DFT results

compound & symmetry & functional & remark & magnetic moment per atom [μB per atom] \\
\hline
AlIn₃AgPt & No. 129 & DFT (r2SCAN) & - & 0.00 \\
Tb₂Ba₃O₅Cl₂ & No. 139 & DFT (r2SCAN) & 4f moments left out & 0.00 \\
Pd₂CoNb & No. 139 & DFT (r2SCAN) & the magnetic order is undecided & 0.00 \\
Cs3LaBr6 & C2/c & r2SCAN+rVV10 & - & 0.00 \\
Fe₂CoNa₂O₅ & No. 4 & DFT (r2SCAN) & - & 0.00 \\
InLiNa & No. 82 & DFT (r2SCAN) & - & 0.00 \\
Cd₂CN₂Br₂ & No. 12 & DFT (r2SCAN) & - & 0.00 \\
Ni₂BO₄ & No. 227 & DFT (r2SCAN) & - & 0.43 \\
Na3Ag2Cu(CN)6 & C2/m & DFT (r2SCAN) & - & 0.00 \\
vacancy-ordered double perovskite cesium hexachlorohafnate & - & HSEsol & - & 0.00 \\
IrOs₄Nb₂Ta & No. 38 & DFT (r2SCAN) & - & 0.00 \\
PdNa₂Sb₂ & No. 63 & DFT (LDA) & - & 0.00 \\